DFT results

Task: estimate the DFT (PBEsol) result for Ce$_2$CuPtIn (Pmc2$_1$, no. 26).
Answer: energy of mixing from Ce2Pt2In and Ce2Cu2In in the P4/mbm structure -20.24 meV/atom

Task: estimate the PBEsol+DMFT result for Co2S25 (P1) (middle pair).
Answer: largest lasting moment of a d shell in the paramagnet 0.264 μB and largest instantaneous moment of a d shell 1.353 μB